First-principles data

Crystal & Symmetry & Case & Method & Result \\
\hline
ZnAlCl4 & #2 & - & SevenNet-l3i5+D3(BJ) (machine-learned potential) & K0 11 GPa \\
ZnCdSn3O8 & #8 & uniaxial [010] strain of +1% & r²SCAN+D3(BJ)-ATM & one-third of the trace of the high-frequency dielectric tensor 3.969; direction-averaged n(0) 1.992 \\